PBEsol run on F at the Rh/SiO2 coincidence phase boundary, (111) plane of Rh against the O-terminated (0001) plane of α-quartz SiO2, 1 solute per 0.81 nm², 13:4 surface unit cell match, twist angle 13.9°, SiO2 strain -1.5% and -1.5% (remark: not checked against measurements; an idealized interface, with no sites tried inside the SiO2; a lower, rearranged form isn't counted) finished: segregation energy from a substitutional site in bulk Rh (negative if bound) (most stable site) = -3.04 eV
r²SCAN on r²SCAN+rVV10 geometries run on β-Si3N4(0001) surface with 6.0 NH2 and 6.0 NH groups per nm², adsorbed product of the step N-H* + N-SiHCl2* → (N)2SiHCl* + HCl (earlier: SiHCl3 binds at N-H and loses Cl as HCl), adsorbate coverage of 0.67 per nm² (remark: the product may have lower forms) finished: shift of the vacuum level by the adsorbate (relative to the adsorbate-free surface) = 0.52 eV
ωB97M(2)//PBE0-D3(BJ) run on the gas-phase reaction InCl2(NiPr2) → InCl2(NHiPr) + propene (remark: not checked against measurements) finished: reaction enthalpy at 298 K = 74.4 kJ/mol
RPBE on r²SCAN geometries run on Si(100)-2×1 fully covered by Br-Si-Si-Br dimers, one impact of a neutral 25 eV Ar atom, incident along the normal, on a line that passes 0.93 Å from Br 2.1 Å above the top and 0.70 Å from Si at the top, slab at 0 K (remark: not checked against measurements; one trajectory, not a mean) finished: lasting energy change (of the relaxed slab and whatever left it, at rest, over the untouched slab and the free projectile) = 6.47 eV